Computed values

* NiAs-type scandium monotelluride, Mg on the Sc site, Mg doping level: 12.5%: HSE06 electronic density of states near the Fermi level (within about 0.4 eV) 0.452 states/eV per atom
* intermetallic MoRhPt (#107): PBEsol electronic density of states near the Fermi level (within about 0.4 eV) 0.758 states/eV per atom
* Ta<sub>2</sub>Mo<sub>2</sub>Se<sub>7</sub>Te (#6), neutral Ta vacancy (next to 4 Se and 2 Te), supercell size: 24 atoms: HSE12s electronic density of states near the Fermi level (within about 0.4 eV) 0.353 states/eV per atom
* intermetallic La<sub>3</sub>NiAl<sub>5</sub> (#157): HSE06 electronic density of states near the Fermi level (within about 0.4 eV) 0.430 states/eV per atom
* titanium iron aluminum silicide (Ti<sub>3</sub>FeAl<sub>3</sub>Si<sub>2</sub>) (#189), vanadium on the Ti site, V doping level: 16.7%: MS0 electronic density of states near the Fermi level (within about 0.4 eV) 0.656 states/eV per atom
* intermetallic MgZnLa<sub>2</sub>Sn<sub>2</sub> (#71): HSE06 electronic density of states near the Fermi level (within about 0.4 eV) 0.394 states/eV per atom, polycrystalline shear modulus in the Voigt-Reuss-Hill approximation 36.55 GPa, VRH-averaged elastic modulus E 89.91 GPa, alloy formation enthalpy from the I4/mmm parent compounds MgLaSn and ZnLaSn -0.965 meV atom⁻¹, VRH Poisson's ratio 0.230, polycrystalline longitudinal sound velocity 4.146 km/s
* intermetallic SrZrCu<sub>10</sub> (#47): HSE06 electronic density of states near the Fermi level (within about 0.4 eV) 0.408 states/eV per atom
* Mg4Zn4S3O2SeTe2 (Pmm2): r2SCAN electronic density of states near the Fermi level (within about 0.4 eV) 0.060 states/eV per atom
* Rh7In (Fm-3m): HISS electronic density of states near the Fermi level (within about 0.4 eV) 0.607 states/eV per atom
* Sc3Sb2Te (C2/m), Sn substituting for Sb, 1 in 10: HSEsol electronic density of states near the Fermi level (within about 0.4 eV) 0.270 states/eV per atom
* intermetallic YPd<sub>4</sub>Zn<sub>8</sub> (#12), Al on the Zn site (12-fold site), substituted fraction x = 1/16: HSE06 electronic density of states near the Fermi level (within about 0.4 eV) 0.356 states/eV per atom
* zirconium nickel germanide (ZrNi<sub>3</sub>Ge<sub>2</sub>) (#194): HSE06 electronic density of states near the Fermi level (within about 0.4 eV) 0.452 states/eV per atom
* BaSr4Zn (P4/mmm), Ga substituting for Zn, 1 in 4: BEEF-vdW electronic density of states near the Fermi level (within about 0.4 eV) 1.222 states/eV per atom
* SnSiTe3 (P-31m): rMS-RPBEl electronic density of states near the Fermi level (within about 0.4 eV) 0.341 states/eV per atom
* intermetallic MgSn<sub>2</sub> (#155), neutral Sn-on-Mg antisite, supercell size: 24 atoms: MS-PBEl (remark: doubtful) electronic density of states near the Fermi level (within about 0.4 eV) 0.418 states/eV per atom
* Sr<sub>2</sub>Mg<sub>2</sub>SiGe (#99): r²SCAN+D3(BJ)-ATM electronic density of states near the Fermi level (within about 0.4 eV) 0.081 states/eV per atom
* cobalt aluminum silicide (Co<sub>2</sub>AlSi<sub>2</sub>) (#164), As on the Al site, substituted fraction x = 1/6: HSEsol electronic density of states near the Fermi level (within about 0.4 eV) 0.176 states/eV per atom
* 4H-niobium(IV) selenide (#187), Bi on the Se site (site 4 of 4), substituted fraction x = 1/24: r²SCAN+D3(BJ) (remark: doubtful: the average over energy may be far from the value at the Fermi level itself, and can even change the other way) electronic density of states near the Fermi level (within about 0.4 eV) 0.723 states/eV per atom
* intermetallic Hf<sub>3</sub>Ir<sub>2</sub>Au<sub>3</sub> (#189), Pd on the Au site, substituted fraction x = 1/9: r2SCAN (remark: doubtful) electronic density of states near the Fermi level (within about 0.4 eV) 0.454 states/eV per atom
* Sc<sub>4</sub>TaP<sub>3</sub>N<sub>2</sub> (#44): PBEsol electronic density of states near the Fermi level (within about 0.4 eV) 0.255 states/eV per atom
* intermetallic TiTa<sub>2</sub>Mo (#71), W on the Ta site, substituted fraction x = 1/18: HSE06 electronic density of states near the Fermi level (within about 0.4 eV) 0.869 states/eV per atom
* MnFe5Ni (I4mm): r2SCAN electronic density of states near the Fermi level (within about 0.4 eV) 0.828 states/eV per atom, spin polarization P close to the Fermi level -25.31 %, largest on-site spin moment 2.758 μB
* hafnium tantalum vanadium carbide (HfTa<sub>4</sub>VC<sub>4</sub>) (#10), neutral Ta vacancy (site 1 of 2), supercell size: 30 atoms: HSE06 electronic density of states near the Fermi level (within about 0.4 eV) 0.283 states/eV per atom
* intermetallic Cu<sub>2</sub>Al<sub>5</sub> (#166), Sn on the Al site (next to 12 Al), substituted fraction x = 1/35: HSE06 electronic density of states near the Fermi level (within about 0.4 eV) 0.299 states/eV per atom
* Ge2SiC (R3m), Ga substituting for Si (next to 3 C and 1 Si), 12.5% Ga: r2SCAN electronic density of states near the Fermi level (within about 0.4 eV) 0.104 states/eV per atom
* Nb3B2 (P4/mbm): BEEF-vdW electronic density of states near the Fermi level (within about 0.4 eV) 0.321 states/eV per atom
* hafnium titanium niobium telluride (HfTiNbTe<sub>6</sub>) (#8): BEEF-vdW electronic density of states near the Fermi level (within about 0.4 eV) 0.565 states/eV per atom, alloy formation enthalpy from the C2/m parent compounds Hf<sub>2</sub>NbTe<sub>6</sub> and Ti<sub>2</sub>NbTe<sub>6</sub> 2.886 meV atom⁻¹
* intermetallic Ba<sub>2</sub>MgGa<sub>4</sub>Al<sub>3</sub> (#21), Ge on the Ga site (site 3 of 3), substituted fraction x = 1/12: HSE06 electronic density of states near the Fermi level (within about 0.4 eV) 0.231 states/eV per atom
* Mn<sub>4</sub>SiGe<sub>3</sub> (#146): r2SCAN electronic density of states near the Fermi level (within about 0.4 eV) 0.442 states/eV per atom, spin polarization P close to the Fermi level -19.89 %, largest on-site spin moment 2.594 μB
* intermetallic Rh<sub>3</sub>Ni<sub>2</sub> (#139), Pd on the Rh site (next to 4 Ni and 8 Rh), substituted fraction x = 1/15: PBEsol electronic density of states near the Fermi level (within about 0.4 eV) 1.724 states/eV per atom
* barium gold zinc silicide (BaAuZn<sub>2</sub>Si) (#107), In on the Zn site, substituted fraction x = 1/10: r2SCAN electronic density of states near the Fermi level (within about 0.4 eV) 0.358 states/eV per atom
* intermetallic Mg<sub>4</sub>Pd<sub>5</sub>Sn<sub>6</sub> (#8), Ag on the Mg site (site 3 of 4), substituted fraction x = 1/12: r2SCAN electronic density of states near the Fermi level (within about 0.4 eV) 0.378 states/eV per atom